Computed values

compound  theory  remark  result
orthorhombic MoGe2(100) contact to hexagonal CdS(10-10)  r²SCAN+rVV10 with HSE06 band edges  this method failed a lab check: a barrier's change between two metals on one substrate  n-SBH 0.19 eV; p-SBH 2.00 eV
crystalline TiZrN2 on amorphous Al2O3 with 2 O/nm² between them  r²SCAN  a learned potential made the glass  work function of the separated electrode 4.645 eV; unrelaxed W_sep 3.265 J m-2
tetragonal InGaSb2(001) [zincblende (100)] covered by tetragonal Cu2CdGeTe4(001)  r²SCAN+rVV10  -  ideal work of separation 1.06 J m-2; shortest nearest-neighbor distance across the interface 2.53 Å; interfacial dipole energy 0.11 eV
I-42d CdSnP2(100) on I-42d CdSnAs2(100), fit 2  r²SCAN+rVV10  not checked against measurements  valence band offset of CdSnP2 with respect to CdSnAs2 -0.29 eV; conduction band offset of CdSnP2 with respect to CdSnAs2 0.54 eV